[LDA] orthorhombic ordered CuCl0.5Br0.5 (Pmc21): electron effective mass m* = 0.14 mₑ
[optB88-vdW] tetragonal YTiGe (P4/nmm), Y_Ti⁰, vs. pure elements, 24 atoms/cell (remark: doubtful: it includes the strain energy of another functional's geometry): defect formation enthalpy ΔH_f = 0.93 eV